First-principles data

Sr4Mn2O7 [No. 14] / r2SCAN+U / Mn 3d electron count per atom (filled states): 5.0 / occupied Mn 3d band centre relative to the VBM: -3.32 eV / O 2p electron count per atom (filled states): 5.2 / occupied O 2p band centre relative to the VBM: -2.24 eV